According to rev-vdW-DF2 on r2SCAN+rVV10 geometries, one He atom in amorphous SiOₓ with x = 1.75 (modelled as Si40O70) (remark: not checked against measurements; the glass is a bond-switching model; in some cells a structure isn't fully relaxed) has a solution energy at the lowest site (from the free gas, negative if bound, median over 5 cells) of -0.06 eV.